{"compound": "orthorhombic RbZnAuTe₂", "space_group": "Cmme", "system": "(010) in-plane biaxial strain of -1.2%", "method": "HSE", "computed smallest direct gap [eV]": 2.651, "E(ε) − E(0) [meV/atom]": 1.006, "mean in-plane stress σ∥ (positive = tensile) [GPa]": -0.363}
{"compound": "monoclinic LaCN₂Cl", "space_group": "P2₁/m", "system": "(001) in-plane biaxial strain of -2.4%", "method": "GGA-PBEsol", "frequency of the lowest Γ-point optical mode (negative values denote imaginary frequencies) [1/cm]": 80.41, "average electronic part of the relative permittivity": 4.944, "directionally averaged long-wavelength refractive index": 2.223}
{"compound": "tetragonal TaW₆Cu", "space_group": "P4/mmm", "method": "optB88-vdW+SOC", "near-Fermi-level density of states (DOS, window half-width ≈ 0.2 eV) [states/eV per atom]": 0.648}
{"compound": "monoclinic In₃AsS₃", "space_group": "Cm", "method": "DFT-LDA", "remark": "doubtful: the gap is so narrow that the bands may be crossed or inverted", "computed bandgap energy [eV]": 0.05}
{"compound": "hexagonal CoNi₅", "space_group": "P6̄2m", "system": "(0001) in-plane biaxial strain of +2%", "method": "EAM (force field)", "E(ε) − E(0) [meV/atom]": 9.783, "mean in-plane stress σ∥ (positive = tensile) [GPa]": 6.721}
{"compound": "monoclinic C₆Cl₆", "space_group": "P2₁/c", "method": "TASK", "remark": "doubtful", "average electron effective mass [m_0]": 5.23}
{"compound": "hexagonal Mo₄GaGeC₂", "space_group": "P6̄m2", "method": "MACE-MPA-0 (machine-learned potential)", "remark": "without LO-TO splitting", "highest Γ-point phonon frequency [1/cm]": 382}
{"compound": "Zr2RuPt3Si4", "space_group": "P-4m2", "system": "at 20 GPa", "method": "HSE", "near-Fermi-level density of states (DOS, window half-width ≈ 0.2 eV) [states/eV per atom]": 0.244}
{"compound": "rhombohedral FrCrF₆", "space_group": "R3̄m", "system": "AFM stacking of FM (101̄1) layers", "method": "GGA-PBEsol", "largest single-site spin moment (m_max) [μ_B]": 0.974, "energy relative to the FM-initialized state [meV per Cr atom]": 7.33}
{"compound": "orthorhombic Na₃PuO₄", "space_group": "Fmmm", "system": "biaxially strained by +3.6% in the (001) plane, cell otherwise fixed", "method": "GGA-PBEsol", "remark": "without LO-TO splitting", "highest Γ-point phonon frequency [1/cm]": 589}
{"compound": "Rb3SbF6", "space_group": "R3", "method": "MS-PBEl", "remark": "doubtful", "mh* (harmonic average over directions) [m_0]": 7.625}
{"compound": "orthorhombic BiNS₂F₆", "space_group": "Cmmm", "system": "shear strain of +0.75% between the [100] and [010] directions", "method": "rev-vdW-DF2", "remark": "doubtful", "mh* (harmonic average over directions) [m_0]": 3.838}
{"compound": "Pb4SnSe3Te2", "space_group": "R3m", "system": "-0.75% biaxial strain in the (11-20) plane", "method": "GFN1-xTB (tight binding)", "average volume per atom [A^3/atom]": 26.5}
{"compound": "tetragonal Sb₂AlP₂As", "space_group": "I4/mmm", "method": "r²SCAN", "bulk elastic modulus [GPa]": 84}
{"compound": "hexagonal Na₂TaVS₄", "space_group": "P6̄m2", "method": "r²SCAN", "remark": "doubtful: the cell isn't fully relaxed", "strong optical absorption onset E_onset at 10 μm⁻¹ [eV]": 1.365, "reflectivity at 589 nm [%]": 31.91, "589 nm refractive index": 2.533, "extinction coefficient at 589 nm": 1.549, "193 nm refractive index": 2.061, "extinction coefficient at 193 nm": 1.571}
{"compound": "FeRhAu", "space_group": "P4/nmm", "method": "LDA (VWN)", "computed bandgap energy [eV]": 0.00}
{"compound": "orthorhombic Zr₂HgAl", "space_group": "Amm2", "method": "LAK", "remark": "doubtful: it includes the strain energy of another functional's geometry", "E − E(P4/mmm) [meV/atom]": 30.31}
{"compound": "rhombohedral AgAl₄", "space_group": "R3̄m", "system": "uniaxial strain ∥ [11̄00]: -2.4%", "method": "r²SCAN+SOC", "near-Fermi-level density of states (DOS, window half-width ≈ 0.2 eV) [states/eV per atom]": 0.286}
{"compound": "triclinic Au₂AlGaSSe₃", "space_group": "P1", "system": "with the lattice vectors of Ag₂AlGaSSe₃", "method": "GGA-PBEsol", "Voigt–Reuss–Hill shear modulus [GPa]": 14.82, "polycrystalline Young's modulus (Hill) [GPa]": 39.20, "ν (Hill average)": 0.323, "polycrystalline longitudinal elastic wave velocity vl [km s⁻¹]": 2.885, "transverse wave speed cT in a polycrystalline solid [km s⁻¹]": 1.477}
{"compound": "rhombohedral MnS", "space_group": "R3̄m", "method": "GGA-PBEsol", "mh* (harmonic average over directions) [m_0]": 0.221, "largest single-site spin moment (m_max) [μ_B]": 4.038, "measured": "MnS (α, Fm-3m): ordered moment = 5 μB (for Mn, low temperature, neutron diffraction)"}
{"compound": "AlO", "space_group": "Imm2", "system": "on the lattice of GaO", "method": "r²SCAN", "computed smallest direct gap [eV]": 3.088}
{"compound": "orthorhombic CaCu₂HfS₄", "space_group": "I222", "system": "pressurized to 3 GPa", "method": "r²SCAN", "a-axis lattice constant [angstrom]": 6.176, "b-axis length [angstrom]": 6.715, "cell parameter along the c axis [angstrom]": 7.497, "crystal density [g/cc]": 5.062, "avg. NN distance rNN [angstrom]": 2.333, "average nearest-neighbor distance at the 4-coordinate Hf site [angstrom]": 2.388}
{"compound": "monoclinic FrNa₂LiCu₂P₂", "space_group": "C2/m", "system": "pressurized to 2 GPa", "method": "B3PW91", "remark": "doubtful", "computed smallest direct gap [eV]": 1.548, "median of the energy distribution of optical transitions [eV]": 4.445}
{"compound": "rhombohedral Y₃TiCo₈", "space_group": "R3m", "method": "SevenNet-l3i5 (machine-learned potential)", "average volume per atom [A^3/atom]": 14.4}
{"compound": "MgGeAs2", "space_group": "I-42d", "method": "GGA-PBEsol", "computed smallest direct gap [eV]": 0.689}
{"compound": "monoclinic Pd₂SeS₃", "space_group": "P2₁", "system": "(001) in-plane biaxial strain of -2.4%", "method": "r²SCAN+rVV10", "distance from selenium to the furthest atom in its first coordination sphere [angstrom]": 2.423, "(001) out-of-plane strain [%]": 4.335}
{"compound": "monoclinic Hg₅SnSTeSe₄", "space_group": "Cm", "method": "EV93", "near-Fermi-level density of states (DOS, window half-width ≈ 0.4 eV) [states/eV per atom]": 0.245}
{"compound": "rhombohedral Cd₃HgSe₄", "space_group": "R3m", "method": "HSE", "computed bandgap energy [eV]": 0.91}
{"compound": "rhombohedral BaAl₂GeO₆", "space_group": "R3̄", "method": "HSE", "computed smallest direct gap [eV]": 5.945, "mh* (harmonic average over directions) [m_0]": 1.748}
{"compound": "SiSSe", "space_group": "P21/c", "system": "-1% uniaxial strain along [001]", "method": "HSE06+D3", "average volume per atom [A^3/atom]": 26.0}
{"compound": "rhombohedral K₄HgP₂", "space_group": "R3̄m", "system": "biaxially strained by +1% in the (112̄0) plane, cell otherwise fixed", "method": "r²SCAN", "average electron effective mass [m_0]": 0.31}
{"compound": "orthorhombic CoNi₃Al₂", "space_group": "Pmmm", "system": "parallel magnetic moments", "method": "AM05", "magnetic moment per atom [μB per atom]": 0.31}